First-principles data

compound	space group	method	result
B2 Fe7 Zr3	No. 166	r2SCAN	electric field gradient (EFG) V_zz at boron nuclei -0.49 ×10²¹ V/m²; B quadrupolar asymmetry parameter η_Q 0.00; magnitude of C_Q(B) 0.486 MHz; maximum boron nuclear quadrupole resonance (NQR) frequency 0.243 MHz
Ag7 Ga5 Y1	No. 44	r2SCAN	CIE L* 87; a* 0.00; b* 4; chroma (C*_ab) 4
Al1 Te4 Y5	No. 87	r2SCAN+rVV10	mean Bader basin volume V_Bader of Y 17.6 Å3; mean Bader basin volume V_Bader of Al 37.9 Å3; mean Bader basin volume V_Bader of Te 40.6 Å3
Cs4SeS	P4/mmm	r2SCAN+rVV10	E_f -1.28 eV/atom
RuSbS	P21/c	GW (G0W0 from r2SCAN)	calculated E_g 1.33 eV
Pd3AuB	Amm2	r2SCAN	C44 16.6 GPa; C55 37.8 GPa; C66 49.6 GPa
Ag10 Ba1 Zn2	No. 69	r2SCAN	calculated E_g 0.00 eV
Co1 Rh1 Y2	No. 123	r2SCAN	Drude plasma energy ħΩ_p 3.33 eV; r.m.s. Fermi speed 4.77 ×10⁵ m/s; resistivity–mean free path product (ρλ) 24.0 ×10⁻¹⁶ Ω m²; plasma frequency along the direction where it is lowest 2.87 eV; highest plasma frequency ω_p in any direction 4.10 eV; ρλ product along the best axis 18.1 ×10⁻¹⁶ Ω m²